First-principles data

Calculations on the lanthanum palladium gallium silicide LaPdGa2Si [Imm2] with vdW-DF-C09 (remark: doubtful: it includes the strain energy of another functional's geometry) yield a ΔH_f of -0.8 eV atom⁻¹.
With MACE-MPA-0 (machine-learned potential), we obtain for Pb2CdHgS3Se [R3m] (2 + 2 superlattice) a ΔH_f of -0.4 eV atom⁻¹.
Calculations on CeIrSi [I41md] with r2SCAN yield a ΔH_f of -1.0 eV atom⁻¹.
Calculations on the iron carbide Fe3C [P6_322] with r2SCAN (remark: doubtful) yield a ΔH_f of 0.1 eV atom⁻¹. Experiment gives Fe3C (cementite, Pnma) a formation enthalpy of 21 kJ/mol.
With PBEsol, we obtain for ordered Ta0.5Nb0.5N [Pbcm] (SL with (m, n) = (2, 2)) a ΔH_f of -1.3 eV atom⁻¹.
Calculations on ordered TaVGe0.5Si0.5 [P4mm] with LDA (remark: doubtful: it includes the strain energy of another functional's geometry) yield a ΔH_f of -0.5 eV atom⁻¹.
With MACE-MPA-0 (machine-learned potential), we obtain for CeCoGeH [P4/nmm] a ΔH_f of -0.7 eV atom⁻¹.
With TM, we obtain for ordered Ta0.5Nb0.5Co2 [F-43m] (SL with (m, n) = (1, 1)) a ΔH_f of -0.2 eV atom⁻¹.
Calculations on HfSeTe [P-3m1] with LDA (remark: doubtful: it includes the strain energy of another functional's geometry) yield a ΔH_f of -1.1 eV atom⁻¹.
Calculations on the chromium nitride Cr3N [P6_322] with r2SCAN yield a ΔH_f of -0.1 eV atom⁻¹.
With MS0, we obtain for the potassium indium arsenide KInAs [C2/m] (remark: doubtful: it includes the strain energy of another functional's geometry) a ΔH_f of -0.5 eV atom⁻¹.
Calculations on the Nb-In compound NbIn [R-3m] with HSE06 yield a ΔH_f of 0.2 eV atom⁻¹.
With vdW-DF-cx, we obtain for USbAsO6 [Cm] (SL with (m, n) = (1, 1)) (remark: doubtful: it includes the strain energy of another functional's geometry) a ΔH_f of -2.1 eV atom⁻¹.
Calculations on the Ta-Ag compound Ta3Ag [P4/mmm] with BEEF-vdW yield a ΔH_f of 0.2 eV atom⁻¹.
Calculations on the Sc-Ti-Ni compound Sc3TiNi2 [P4/mmm] with HSE06 yield a ΔH_f of -0.3 eV atom⁻¹.
Calculations on the Ni-Ru-Al compound NiRuAl3 [Cmmm] (SL with (m, n) = (1, 1)) with LAK (remark: doubtful: it includes the strain energy of another functional's geometry) yield a ΔH_f of -0.6 eV atom⁻¹.